LDA run on Sc₈Ru₂ZnCu (space group I4/mmm) (remark: doubtful: it includes the strain energy of another functional's geometry) finished: E_mix (ref. Sc₄RuZn and Sc₄RuCu, both P4/mmm) = 6.923 meV per atom